Simulation summary

With rev-vdW-DF2, we obtain for MnTe₄Ti (P3̄m1, No. 164) a unit-cell parameter a of 3.764 Å, a unit cell dimension c of 12.57 Å, a density ρ of 6.602 g/cm^3, an average distance from each atom to its closest neighbor of 2.712 Å, a shortest Ti–X distance (X in the first shell) of 2.769 Å and a distance from Ti to its farthest first-shell neighbor of 2.769 Å.
With r2SCAN+rVV10, we obtain for O₁₀Sn₃Sr₄ (I4/mmm, No. 139) (under biaxial strain of +1.6% in the (100) plane) a conduction-band effective mass of 0.31 m0.
Calculations on C₁₀H₄N₂S₂ (P2₁/c, No. 14) (under biaxial strain of +1% in the (010) plane) with rVV10 yield a conduction-band effective mass of 2.37 m0.
With MACE-MPA-0 (machine-learned potential), we obtain for Hg₂Mg₃Se₅ (I4̄m2, No. 119) a polycrystalline shear modulus in the Voigt-Reuss-Hill approximation of 15.46 GPa, a Hill Young's modulus EH of 41.22 GPa, an elastic tensor component C11 of 66.47 GPa, an elastic tensor component C12 of 22.26 GPa, an elastic tensor component C13 of 35.45 GPa and an elastic tensor component C33 of 51.38 GPa.
Calculations on Ca₂O₆SeZn (R3, No. 146) (same cell size and shape as Ca₂ZnWO₆) with HSE06 yield a theoretical min. direct gap of 2.877 eV.
With HSE06+D3, we obtain for nitrogen (C222₁, No. 20) (at 2 gigapascals) a unit-cell parameter a of 3.728 Å, a b lattice parameter of 5.750 Å, a unit cell dimension c of 6.227 Å, a density ρ of 1.394 g/cm^3, an average distance from each atom to its closest neighbor of 1.101 Å and a shortest N–X distance (X in the first shell) of 1.101 Å. Experimentally, N2 (solid) at ambient pressure has a density of 1.026 g/cm³ (solid nitrogen, cryogenic).
With GW (G0W0 from HSE06), we obtain for C₂₀H₁₀N₂ (P1̄, No. 2) (at 6 gigapascals) a theoretical E_gap of 1.9 eV.
With rev-vdW-DF2, we obtain for Se2I (C2/m) a V/N of 31 A^3/atom.
With LAK, we obtain for As₂BiY₃ (P3̄m1, No. 164) (P3̄m1-ordered, unlike-pair fraction 33%) a theoretical E_gap of 0.0 eV.
With HSE06, we obtain for Cd3HgSe4 (Amm2) a V/N of 29 A^3/atom.
With PBEsol, we obtain for FeTiV₂ (Immm, No. 71) a bulk modulus of 203 GPa.
Calculations on As₂AuK₅ (R3̄m, No. 166) with HSE06 yield a theoretical E_gap of 1.3 eV.
With vdW-DF2, we obtain for Pd6HfGe4 (P-6m2) a V/N of 18 A^3/atom.
With PBEsol, we obtain for CGe₃Pb₆ (R3m, No. 160) a density of states N(E) averaged over approximately EF ± 0.2 eV of 0.249 states/eV per atom.
With r2SCAN, we obtain for Ge7Si2C (R3m) (at 12 GPa) a unit-cell parameter a of 3.679 Å, a unit cell dimension c of 45.75 Å, a density ρ of 5.355 g/cm^3, an average distance from each atom to its closest neighbor of 2.220 Å, a shortest Ge–X distance (X in the first shell) of 1.966 Å and a distance from Ge to its farthest first-shell neighbor of 2.341 Å.
Calculations on stannite-type CdCu₂SnTe₄ with r2SCAN yield a V/N of 30 A^3/atom.
Calculations on scheelite-type yttrium orthovanadate (under uniaxial strain of -4.5% in the [001] direction) with HSE06+BSE yield a binding energy of the lowest zero-momentum exciton of 0.983 eV, an EX (lowest bright state) of 3.747 eV and a n_BSE(589 nm) of 2.284. Experiment gives unstrained YVO4 (zircon type, I41/amd) a refractive index of 1.98 (at 589 nm, synthetic).
Calculations on TaNb3Fe8 (R3m) (spins ferromagnetic) with rVV10 (remark: doubtful) yield a V/N of 13 A^3/atom.
Calculations on RbVS2O8 (C2/m) with PBEsol yield a V/N of 14 A^3/atom.
Calculations on Au₁₁Mn₃ (C2/m, No. 12) with r2SCAN yield a net magnetization of 0.9 μB per atom.
Calculations on AsBGaP (R3m, No. 160) with PBEsol yield a ΔHf of 0.0 eV/atom.
With PBEsol, we obtain for Co₃Cu (P6̄m2, No. 187) (under biaxial strain of -1.6% in the (0001) plane) a density of states N(E) averaged over approximately EF ± 0.2 eV of 0.984 states/eV per atom, a Fermi velocity averaged over the Fermi surface of 2.800 10⁵ m/s, a spin polarization ratio near the Fermi energy of -65.69 %, a maximum spin magnetic moment on a single atom of 1.548 μB, an elastic strain energy of 8.548 meV per atom and a direction-averaged in-plane stress σip (positive for tension) of -8.287 GPa.
With r2SCAN, we obtain for cadmium tin arsenide (Cm, No. 8) a ⟨d⟩ from the Cd site to its 4 NNs of 2.627 Å.
With vdW-DF2, we obtain for BaCoH₆Na (F4̄3m, No. 216) a V/N of 13 A^3/atom.
With r2SCAN, we obtain for CuNbRu₂ (P4/mmm, No. 123) a ΔHf of -0.1 eV/atom.
With r2SCAN, we obtain for HfLaO₆Sb (P312, No. 149) (under biaxial strain of -0.5% in the (112̄0) plane) a threshold energy for strong absorption (10 per micrometer) of 5.014 eV, a reflectivity at 589 nm of 10.96 %, an index of refraction n for 589 nm light of 1.990, an extinction coefficient k at 589 nm of 0.000, an index of refraction n for 193 nm light of 2.322 and an extinction coefficient k at 193 nm of 0.472.
Calculations on hexagonal GaTe (P63/mmc) (at 8 GPa) with rev-vdW-DF2 yield a density of states N(E) averaged over approximately EF ± 0.2 eV of 0.046 states/eV per atom.
Calculations on NbPt₃S₈ (P3̄m1, No. 164) with PBEsol yield a density of states N(E) averaged over approximately EF ± 0.4 eV of 0.202 states/eV per atom.
With HSE06, we obtain for fergusonite yttrium niobate (sheared by +2.25% between the [100] and [010] axes) a theoretical min. direct gap of 5.456 eV, a directional harmonic mean hole mass ⟨1/mh*⟩⁻¹ of 1.710 m0, an elastic strain energy of 1.108 meV per atom and a σ_shear of 1.260 GPa. In the lab, unstrained YNbO4 (C2/c) shows an optical gap of 4.4 eV (luminescence excitation spectrum).
With sX-LDA, we obtain for AlInS₂ (Cm, No. 8) a theoretical E_gap of 0.9 eV.
With r2SCAN+D3(BJ), we obtain for C₈H₅NiS₅ (P2₁, No. 4) (at 3 gigapascals) (remark: without LO-TO splitting) an ω_max(Γ) of 3281 cm⁻¹.
With MVS, we obtain for Fr2NaLiTe2 (P-4m2) a directional harmonic mean hole mass ⟨1/mh*⟩⁻¹ of 0.877 m0.